TiWRuAl2 in I4mm, -1% uniaxial strain along [100] by r2SCAN => calculated VBM–CBM gap 0.00 eV
CaTiCd4Sb4 in P2/m, No. 10 by r2SCAN => magnetic moment per atom 0.19 μ_B/atom
RbLi2Sb in Fm-3m by PBEsol => lowest zone-centre optic mode frequency (negative when imaginary) 91.80 1/cm
MoAl in Cmmm, No. 65, uniaxial [100] strain of +1.5% by r2SCAN => longest Al–X distance (X = first-shell neighbor) 3.328 Å, average lateral strain -0.517 %
Sr3Nb2SnO9 in P4/mmm, No. 123 by PBE => ΔH_f -2.62 eV atom⁻¹
CsNbO3 in Amm2, No. 38 by PBE => electron effective mass 1.03 mₑ
LuOs2Si2 in I4/mmm, No. 139 by PBEsol+SOC => N(E) within ~0.2 eV of E_F 0.579 states/eV per atom
hexagonal close-packed Ni by PBE (remark: doubtful) => mean magnitude of the group velocity on the Fermi surface 2.191 10⁵ m/s